{"formula": "monoclinic Al₂GeO₅", "sg": "#15", "xc": "r2SCAN", "shear modulus [GPa]": 138, "Young's modulus [GPa]": 347}
{"formula": "monoclinic Tl₃SbTeSe₂", "sg": "#4", "xc": "r2SCAN+rVV10", "shear modulus [GPa]": 10, "Young's modulus [GPa]": 26}
{"formula": "tetragonal NaRbS", "sg": "#129", "xc": "r2SCAN+rVV10", "shear modulus [GPa]": 13.1, "Young's modulus [GPa]": 34}
{"formula": "rhombohedral Be₆O₃N₂", "sg": "#160", "xc": "PBE", "shear modulus [GPa]": 160, "Young's modulus [GPa]": 381}
{"formula": "TmNiSi2", "sg": "Cmcm", "xc": "PBE", "shear modulus [GPa]": 63.4, "Young's modulus [GPa]": 163}
{"formula": "tetragonal Ga₂Mg₂BaN₄", "sg": "#83", "xc": "r2SCAN", "shear modulus [GPa]": 78, "Young's modulus [GPa]": 195}
{"formula": "V5C4P", "sg": "P-6m2", "xc": "PBE", "shear modulus [GPa]": 144, "Young's modulus [GPa]": 365}
{"formula": "cubic TaGdBa₂O₆", "sg": "#225", "xc": "r2SCAN", "shear modulus [GPa]": 80, "Young's modulus [GPa]": 204}
{"formula": "RhLuO₃ perovskite", "xc": "r2SCAN", "shear modulus [GPa]": 77, "Young's modulus [GPa]": 206}
{"formula": "Cs2PbO3", "sg": "Cmcm", "xc": "r2SCAN+rVV10", "shear modulus [GPa]": 14, "Young's modulus [GPa]": 39}
{"formula": "tetragonal Ni₂CaAs₂", "sg": "#139", "xc": "r2SCAN", "shear modulus [GPa]": 46, "Young's modulus [GPa]": 118}
{"formula": "C14 FeBe2", "sg": "P63/mmc", "xc": "r2SCAN", "shear modulus [GPa]": 156.8, "Young's modulus [GPa]": 351}
{"formula": "eldfellite-type NaVS₂O₈", "xc": "r2SCAN+U", "shear modulus [GPa]": 31, "Young's modulus [GPa]": 75}
{"formula": "hexagonal ReTa₃S₆", "sg": "#182", "xc": "r2SCAN", "shear modulus [GPa]": 94}
{"formula": "GdTiGe", "sg": "I4/mmm", "xc": "PBE", "shear modulus [GPa]": 52, "Young's modulus [GPa]": 128}
{"formula": "hexagonal Be₄Ni₃B₃", "sg": "#186", "xc": "PBE", "shear modulus [GPa]": 118, "Young's modulus [GPa]": 294}
{"formula": "cubic PtIrSi", "sg": "#216", "xc": "PBE", "shear modulus [GPa]": 90, "Young's modulus [GPa]": 240}
{"formula": "gamma-MoNa₂O₄", "xc": "r2SCAN", "shear modulus [GPa]": 14.9, "Young's modulus [GPa]": 39}
{"formula": "orthorhombic Ga₄PtSc", "sg": "#63", "xc": "r2SCAN", "shear modulus [GPa]": 38.5, "Young's modulus [GPa]": 103}
{"formula": "scheelite-type LuLiF₄", "xc": "r2SCAN", "shear modulus [GPa]": 35.7, "Young's modulus [GPa]": 95}
{"formula": "RbTl5S3", "sg": "Cm", "xc": "r2SCAN+rVV10", "shear modulus [GPa]": 9, "Young's modulus [GPa]": 22}
{"formula": "monoclinic Hg₄Au₃Ag₅P₈", "sg": "#10", "xc": "r2SCAN+rVV10", "shear modulus [GPa]": 19, "Young's modulus [GPa]": 51}
{"formula": "orthorhombic AlScSi", "sg": "#63", "xc": "r2SCAN", "shear modulus [GPa]": 66, "Young's modulus [GPa]": 159}
{"formula": "cubic AlIr₂Li", "sg": "#225", "xc": "r2SCAN", "shear modulus [GPa]": 96, "Young's modulus [GPa]": 249}